Q: What does HSE06 hybrid DFT give for rhombohedral GaIr3Y2 in R-3m, rhombohedral?
A: The density of states within about 0.4 eV of the Fermi energy is 0.453 states/eV per atom.

Task: estimate the MN15-L result for TiNbCo4 in F-43m (1 + 1 superlattice) (remark: doubtful).
Answer: density of states within about 0.4 eV of the Fermi energy 1.155 states/eV per atom, spin polarisation near the Fermi level -33.80 % and maximum local spin moment 1.834 μ_B

Task: estimate the HSEsol result for orthorhombic ZnAg2BaSi in Imm2, orthorhombic.
Answer: density of states within about 0.4 eV of the Fermi energy 0.279 states/eV per atom

Task: estimate the MACE-MPA-0 (machine-learned potential) result for tetragonal AgTi4 in I4/mmm, tetragonal.
Answer: Hill shear modulus 34.24 GPa, Young's modulus (Voigt–Reuss–Hill average) 93.95 GPa, c11 203.1 GPa, c12 58.52 GPa, c13 107.7 GPa and c33 148.0 GPa

Q: What does OFR2 give for tetragonal Ni3PtMn2 in P4/mmm, tetragonal?
A: The net magnetic moment μ is 1.34 Bohr magnetons per atom.

Q: What does HSE03+SOC give for LiCu3 in I4/mmm?
A: The density of states within about 0.4 eV of the Fermi energy is 0.243 states/eV per atom.

Task: estimate the r2SCAN meta-GGA result for triclinic AlInCu2S2TeSe in P1, triclinic ((1,1) superlattice).
Answer: volume per atom 22.6 Å3/atom

Q: What does SevenNet-l3i5 (machine-learned potential) give for LaLuK2F8 in P4/mmm (1 + 1 superlattice)?
A: The E_form is -3.75 eV/atom.